First-principles data

Formula & Case & Method & Result \\
\hline
solid Ga2(tBu)2(NEtMe)2Cl2 & molecular crystal, space group P-421c, 4 formula units per primitive cell, hypothetical packing copied from the Al analogue & rev-vdW-DF2 & mean Ga–Cl bond distance 2.228 Å; mean Ga–C bond distance 2.002 Å; mean Ga–N bond distance 2.032 Å; min. intermol. Cl-H dist. 2.84 Å; shortest H···H contact between neighboring molecules 2.25 Å; min. intermol. Cl-C dist. 3.46 Å \\
solid Ga(C3H9As)Cl3 (C3H9As has SMILES C[As](C)C) & P21/m phase, molecular solid, 2 formula units in each primitive cell & rev-vdW-DF2 & mean Ga–Cl bond distance 2.203 Å; mean Ga–As bond distance 2.457 Å; min. intermol. Cl-H dist. 2.66 Å; min. intermol. Cl-C dist. 3.62 Å; min. intermol. As-Cl dist. 3.93 Å; min. intermol. Ga-Cl dist. 4.05 Å \\